AlN (aluminum nitride) | PBE (remark: doubtful: it includes the strain energy of another functional's geometry) | total energy with respect to the NaCl-type structure -169.9 meV/atom
InTe (indium monotelluride) (P63/mmc) | LDA (remark: doubtful: it includes the strain energy of another functional's geometry) | total energy with respect to the NaCl-type structure 23.26 meV/atom
WC-type niobium nitride | WC (remark: doubtful: it includes the strain energy of another functional's geometry) | total energy with respect to the NaCl-type structure -191.6 meV/atom
orthorhombic germanium telluride | LDA | total energy with respect to the NaCl-type structure 61.64 meV/atom
AgCl (silver chloride) (Pm-3m) | PBE+D3(BJ) (remark: doubtful: it includes the strain energy of another functional's geometry) | total energy with respect to the NaCl-type structure 107.4 meV/atom
h-magnesium oxide (P63/mmc) | SevenNet-l3i5 (machine-learned potential) | total energy with respect to the NaCl-type structure 39.94 meV/atom
wurtzite AlSb (P63mc), started as wurtzite | WC | total energy with respect to the NaCl-type structure -144.4 meV/atom
α-cesium chloride | PBE (remark: doubtful: it includes the strain energy of another functional's geometry) | total energy with respect to the NaCl-type structure 67.58 meV/atom
wurtzite lithium bromide | vdW-DF2 | total energy with respect to the NaCl-type structure -13.32 meV/atom
WC-type vanadium nitride (P-6m2) | GFN1-xTB (tight binding) | total energy with respect to the NaCl-type structure 130.2 meV/atom
ScAs (scandium arsenide) (F-43m) | PBEsol | total energy with respect to the NaCl-type structure 602.0 meV/atom
zinc-blende barium sulfide | vdW-DF-cx | total energy with respect to the NaCl-type structure 348.7 meV/atom
GeS (Ibam) | WC (remark: doubtful: it includes the strain energy of another functional's geometry) | total energy with respect to the NaCl-type structure 86.51 meV/atom
NbC (niobium carbide) (F-43m) | SCAN (remark: doubtful: it includes the strain energy of another functional's geometry) | total energy with respect to the NaCl-type structure 525.9 meV/atom
α-germanium selenide (Pnma) | SCAN (remark: doubtful: it includes the strain energy of another functional's geometry) | total energy with respect to the NaCl-type structure -1.04 meV/atom
PbS (lead sulfide) (F-43m) | LDA (remark: doubtful: it includes the strain energy of another functional's geometry) | total energy with respect to the NaCl-type structure 303.9 meV/atom